Computed values

We ran DFT-r2SCAN on orthorhombic hafnium molybdenum silicide (HfMoSi) [Pnma] and found that its elastic shear modulus is 113 GPa, its Young's modulus (Y) is 286 GPa, its Poisson's coefficient ν is 0.26, its crystallographic density Dx is 10.2 g cm⁻³, its hydrostatic bulk modulus is 197 GPa and its universal anisotropy index (5G_V/GR + KV/KR − 6) is 0.47. When trigonal cesium mercury fluoride (Cs3Hg2F9) [P-3m1] is calculated with DFT-r2SCAN, the elastic shear modulus is 10.2 GPa, the Young's modulus (Y) is 26.8 GPa, the Poisson's coefficient ν is 0.31, the crystallographic density Dx is 5.67 g cm⁻³, the hydrostatic bulk modulus is 23.2 GPa and the universal anisotropy index (5G_V/GR + KV/KR − 6) is 0.09. When monoclinic manganese platinum sulfide (MnPtS4) [C2/m] is calculated with r²SCAN+rVV10, the elastic shear modulus is 26.8 GPa, the Young's modulus (Y) is 66.1 GPa, the Poisson's coefficient ν is 0.23, the crystallographic density Dx is 5.56 g cm⁻³, the hydrostatic bulk modulus is 26.4 GPa and the universal anisotropy index (5G_V/GR + KV/KR − 6) is 5.5. We ran DFT-r2SCAN on YScAgIn [F-43m] and found that its elastic shear modulus is 33.3 GPa, its Young's modulus (Y) is 87.0 GPa, its Poisson's coefficient ν is 0.30, its crystallographic density Dx is 6.33 g cm⁻³, its hydrostatic bulk modulus is 74.0 GPa and its universal anisotropy index (5G_V/GR + KV/KR − 6) is 0.41.